DFT results

HfB$_4$ [No. 127] was studied in DFT (PBEsol), where its B$_0$ equals 212 GPa.
Within r2SCAN+rVV10, CaPbCu$_2$SnTe$_4$ [No. 22] is found to have an E$_f$ of -0.57 eV per atom.
KAg$_3$Sn$_4$Ge$_3$Si$_3$As$_{12}$ [No. 146] (temperature: 300, bands: hse06, carriers: holes, doping: 19) was studied in r2SCAN's bands fitted to HSE06's (with spin-orbit coupling), where its E$_g$ of the adopted band structure in HSE06 with spin-orbit interaction equals 0.50 eV.
NiGeO$_3$ [No. 148] was studied in HSE06 hybrid DFT, where its phonon mean-free-path at a normalised accumulated thermal conductivity of 0.5 at 300 K (Peierls–Boltzmann equation, HSE06) equals 66.5 nm and its four-phonon scattering fraction for heat-carrying phonons at 300 K (BTE, HSE06) equals 3.3 %.